Within DFT (r2SCAN), the polar Pca2₁ phase of HfO₂ with 12.5 cat.% Lu and 12.5 cat.% Ta (zero stress, one Hf₂₄Lu₄Ta₄O₆₄ SQS supercell, coherent switching path through the t-phase) (remark: not checked against measurements) is found to have a switching barrier of 66.9 meV per formula unit, an energy of the reversed state relative to the start, with the dopants left in place of -1.5 meV per formula unit and a spontaneous polarization (half the charge switched along c) of 51.9 μC/cm².
the aqueous conversion of [VOF3(OH)(H2O)]⁻ (distorted octahedral, singlet) to [VOF3(OH)]⁻ (square pyramidal, singlet) (stoichiometry completed with H₂O(l)) was studied in ωB97M-V/SMD//B3LYP-D4 with no outer waters (remark: not checked against measurements), where its standard Gibbs energy change at 25 °C equals -7.3 kJ/mol.
dissociation of adsorbed SiH₃Cl into adsorbed SiH₃ and an adsorbed Cl atom on Ni-terminated δ-Ni₂Si(100) (axes b < a < c) was studied in optB88-vdW//rev-vdW-DF2 (remark: not checked against measurements), where its reaction energy (each species adsorbed separately) equals -0.46 eV.
Within DFT (r2SCAN), interstitial H neighboring a C substitutional on O in alpha-quartz silicon dioxide [P3₂21] (charge 0, C1 symmetry, atom: the defect's H, with 1 C as neighbours) is found to have an on-site force constant (stiffest axis, with all other atoms held) of 34.9 eV/Å², an on-site force constant (middle axis, with all other atoms held) of 3.47 eV/Å², an on-site force constant (softest axis, with all other atoms held) of 0.73 eV/Å² and a harmonic zero-point energy with H less that with D of 79 meV.
Within r2SCAN+rVV10, the etch step *W + *Br → WBr(g) (the W is an adatom, and takes Br from the terrace) on (110) surface of tungsten carrying 0.9 Br per nm² on the terrace (periodic surface cell, 1.13 nm² in area) (remark: not checked against measurements; a higher saddle may lie on the way; the open-shell product is less sure) is found to have an overall barrier (largest rise from any state to a later one, desorption included) of 7.32 eV.
Within r2SCAN+rVV10, the reaction Ge2H5* → GeH* + GeH4(g) (elimination from an adsorbed fragment; the group's GeH3 leaves with one of its own H atoms) at the two atoms of one dimer (Ge-Ge2H5 and Ge-H) on otherwise H-passivated Si(001)-2×1 surface (slab model with a 2.36 nm² lateral cell) (remark: the saddle covers only part of the step) is found to have a Ge-H distance at the transition state (a bond that the reaction forms) of 1.81 Å, a Ge-Ge distance at the transition state (a bond that the reaction breaks) of 2.56 Å, a Ge-H distance at the transition state (a bond that the reaction breaks) of 1.73 Å and a lower bound on the transition state's imaginary frequency of 259 cm-1.
Within DFT (r2SCAN), an In atom (with a share of the trapped electrons; neighbours O at 2.22, 2.32 and 2.52 Å; nearest metal Zn at 3.06 Å; 3.89 Å from the defect) at interstitial H (charge -1; as a hydroxyl; nearest metals Zn at 2.4 Å, Ga at 2.4 Å, Ga at 2.8 Å, Ga at 3.4 Å and Ga at 3.6 Å) in a-InGaZnO₄ (cooling rate 270 K/ps) (remark: not checked against measurements; a learned potential made the glass; metals trap two of the electrons, and in HSE06 such forms are almost never as stable as charge +1; includes a lasting rearrangement of the glass; without the cell's charged background, about 0.2 eV higher per unit of positive charge; with the core hole its sign may differ) is found to have an initial-state In 1s binding-energy shift (relative to its element's mean in the defect-free film) of 0.45 eV and an initial-state In 1s binding-energy shift (relative to the same atom without the defect) of 0.64 eV.
Within scalar-relativistic r2SCAN, an isolated pair of neutral Kr and Ag atoms (lowest electronic state found, relative to the separate atoms) (remark: not checked against measurements) is found to have an interaction energy (0.3 Å apart) of 10187.8 eV, an interaction energy (0.35 Å apart) of 6895.4 eV, an interaction energy (0.4 Å apart) of 4897.1 eV, an interaction energy (0.45 Å apart) of 3451.5 eV, an interaction energy (0.5 Å apart) of 2478.8 eV and an interaction energy (0.6 Å apart) of 1389.9 eV.
the reaction BH3* → BH2* + H* on Mo(110) precovered with 7.1 F per nm² (1.12 nm² cell) was studied in harmonic transition-state theory on r2SCAN+rVV10//rev-vdW-DF2 (remark: the same calculation in rev-vdW-DF2 missed its lab check on clean surfaces' barriers; the layer rearranges into a higher form than its reference, and a lower one may exist), where its log10 of the forward rate constant in s⁻¹ (200 °C) equals 13.0, its log10 of the forward rate constant in s⁻¹ (300 °C) equals 13.1, its log10 of the forward rate constant in s⁻¹ (400 °C) equals 13.1 and its log10 of the backward rate constant in s⁻¹ (300 °C, per site at unit coverages) equals 9.1.
Within ωB97M-V//ωB97X-D3(BJ), the reaction MoOFCl(g) + e⁻ → MoOCl⁺(g) + F(g) + 2e⁻ (remark: not checked against measurements) is found to have a thermochemical threshold energy at 0 K of 13.90 eV.
Within RPBE, the Cu (FCC) Sigma 13 (320) STGB with tilt axis [001] (remark: not checked against measurements) is found to have a work of separation of 2.11 J/m².
SiH₃N(CH₃)₂(ads) → N(CH₃)₂(ads) + SiH₃(ads) on C54-phase TiSi₂(111) with Si termination was studied in r2SCAN+rVV10//rev-vdW-DF2 (remark: the same calculation in rev-vdW-DF2 missed its lab check; only an estimate, as no saddle converged), where its activation barrier from the adsorbed reactant equals 0.40 eV and its energy of the transition state relative to the gas-phase reactant equals -0.70 eV.
Within DFT (r2SCAN), substitutional Mo on Si sites at the MoSi₂(110)/TiN(111) interface (tetragonal MoSi₂, N-terminated TiN) (most stable site, one antisite atom per 0.71 nm², matched at 4:9 surface cells, rotated by 0.1°, TiN strained by 0.9% and 0.6%) (remark: an idealized interface, with no sites tried inside the TiN) is found to have a shortest Mo-N distance from the antisite atom of 1.99 Å, a shortest Mo-Si distance from the antisite atom of 2.48 Å, a Bader charge of the Mo antisite atom of 1.06 e, a Hirshfeld magnetic moment of the Mo antisite atom of 0.00 μB and a Voronoi volume of the Mo antisite atom of 13.0 Å³.
wurtzite AlN with Hf on 18.8% of the cation sites and compensating vacancies on 6.25% of the cation sites (stress-free, one quasi-random Al36Hf9N48 cell) was studied in hybrid DFT (HSE06) (remark: the same calculation in r2SCAN+rVV10 missed its lab check), where its electromechanical coupling kt² equals 21.5 %.
Within LAK ΔSCF on r2SCAN geometries, an O atom (bonded to 3 Al at 1.76 to 1.82 Å; 4.9 Å into the amorphous Al2O3 from the electrode's outer plane) in a stack of pair of Mo(110) electrodes separated by amorphous Al₂O₃ (remark: atoms' shifts narrowly missed their lab check; one small model of the interface; the stack has a lower, rebuilt form; the shift's zero is unsure by a few tenths of an eV) is found to have a core-level O 1s binding-energy shift (relative to the mean line 3 to 5.5 Å from the metal in the amorphous Al2O3) of 0.66 eV.
Al(NMe2)3 adsorbed on bare anatase TiO2(101) (coverage 0.86 per nm², reacted: split into AlC4H12N2 (on O and Ti) and C2H6N (on Ti), 1 Al-N bond opened) was studied in HSE06-D3//r2SCAN+rVV10 (remark: not checked against measurements; counts from the monomer, though the vapour can be largely dimers; other products may be lower), where its reactive adsorption energy from the gas (negative if exothermic) equals -3.65 eV.
Within ωB97X-D3(BJ), gaseous PO(OMe)2⁺ (singlet, cation of: dimethoxooxophosphorus) is found to have a zero-point energy of 2.499 eV.
Within scalar-relativistic Hartree-Fock, the isolated neutral Ir–Hg diatomic system (lowest electronic state found, unrestricted calculation) (remark: unlike r2SCAN's) is found to have a net number of unpaired spins (1.2 Å apart) of 5, a net number of unpaired spins (1.3 Å apart) of 5, a net number of unpaired spins (1.8 Å apart) of 3 and a net number of unpaired spins (2 Å apart) of 3.
hexagonal Ni₂CaSi [P6₃/mmc] ((10-11)-oriented single crystal, current direction [-12-10], completely diffuse boundary scattering at the surfaces) was studied in r2SCAN + a Boltzmann size-effect model (remark: not checked against measurements; its bulk resistivity comes from a calculation that missed its lab check), where its thin-film resistivity at 295 K (5 nm thick) equals 16.3 μΩ cm, its thin-film resistivity at 295 K (10 nm thick) equals 12.3 μΩ cm and its thin-film resistivity at 295 K (20 nm thick) equals 10.3 μΩ cm.
Within TASK, B2 PdSc (remark: not checked against measurements) is found to have a ballistic conductance per area (across the (001) plane) of 0.845 ×10¹⁵ S/m², a ballistic conductance per area (across the (110) plane) of 0.960 ×10¹⁵ S/m², a ballistic conductance per area (across the (111) plane) of 1.01 ×10¹⁵ S/m² and a ballistic conductance per area (mean over all planes) of 0.954 ×10¹⁵ S/m².
The reaction O-[C3H9Si]* + Hf(OtBu)4 → O-Hf(OtBu)3* + [C3H9Si]OtBu (Hf(OtBu)4 = tetrakis(tert-butoxo)hafnium) at a full inhibitor layer of (dimethylamino)trimethylsilane (bound by SiMe3(NMe2) + H* → SiC3H9* + C2H7N; 2.5 per nm²), less one molecule per cell, on amorphous HfO₂ with 6.7×10¹⁴ OH/cm² (1.19 nm² of surface per supercell) was studied in ωB97M-V//r2SCAN+rVV10 (remark: not checked against measurements; one patch of a glass that a learned potential made; the separated products may be too high), where its reaction energy (from the separated reactants to the separated products) equals -0.41 eV.
The band of the torsion of OH bonded to Ga (the higher in wavenumber of 2 such; 2 modes per cell) on hydroxylated β-Ga2O3(010), with 5.8 terminal OH and 5.8 bridging OH per nm² (1.4 nm² cell) was studied in r2SCAN+rVV10 (remark: not checked against measurements; noisy force constants), where its infrared intensity (per cell, field normal to the surface) equals 24 km/mol.
Within transition-state theory on optB88-vdW//r2SCAN+rVV10, the reaction aniline → NHPh* + H* (by N-H scission) on a-WO₃ surface (4.1 OH nm⁻²) representing the native oxide of tungsten (at a gas pressure of 10 Pa, in a 1.46 nm² simulation cell) (remark: r2SCAN+rVV10 missed its lab check on sticking probabilities; one patch of a glass that a learned potential made; the product can fall back, so it assumes a further step that takes 1 s; with estimated vibrations) is found to have a log10 of the net rate per site in s⁻¹, ignoring competing reactions (150 °C) of -8.5, a log10 of the net rate per site in s⁻¹, ignoring competing reactions (250 °C) of -9.3, a log10 of the net rate per site in s⁻¹, ignoring competing reactions (350 °C) of -10.0 and a log10 of the net rate per site in s⁻¹, ignoring competing reactions (450 °C) of -10.5.
a polar o-phase (Pca21) Hf₀.₅Zr₀.₅O₂ (111) layer between two grounded Pt (111) contacts (6 cation planes thick, ordered alloy, fcc Pt strained to fit the film, abrupt single-domain model, polarization counted from cubic fluorite, polarized from bottom to top, with one O vacancy just above cation plane 1 from the bottom (by its place in the cubic fluorite), on a site that is fourfold in the bulk, one per 45 Å², neutral cell) was studied in PBEsol on r2SCAN+rVV10 geometries (remark: not checked against measurements; an electrode reconstructed), where its vacancy formation energy (relative to O2 at 0 K, uncorrected) equals 3.40 eV.